Calculated properties

According to a mean-field microkinetic model on RPBE//rev-vdW-DF2 (worse than guessing on published processes), thermal ALD of Ru on Ru(0001) from Ru(CH2CHCHCH2)(PhEt), then O3 (doses: 10 Pa for 2 s then 100 Pa for 10 s, with 5 s purges, PhEt: ethylbenzene) (remark: this model missed its lab check; the precursor already loosens a ligand as it lands; the model has no sink for the precursor's carbon, so any that stays limits growth; self-limited growth) has a net growth per cycle (GPC) of Ru at 300 °C of 1.1 atoms/nm² and a net growth per cycle (GPC) of Ru at 400 °C of 0.71 atoms/nm².
At the level of a mean-field microkinetic model on rev-vdW-DF2 (worse than guessing on published processes), thermally driven ALD of RuSi (pulse order: RuH2(PF3)4, Si2H6) on the CsCl-type RuSi(110) surface terminated by ruthenium and silicon (doses: 10 Pa for 2 s then 100 Pa for 10 s, with 5 s purges) (remark: this model missed its lab check; growth from the precursor alone may be false; unlimited, CVD-like growth from an endless supply of gas, off the film's composition, with solid SiP favoured; not yet steady) shows a net growth per cycle (GPC) of Ru at 200 °C of 0.73 atoms/nm² and a net growth per cycle (GPC) of Si at 200 °C of 1.1 atoms/nm².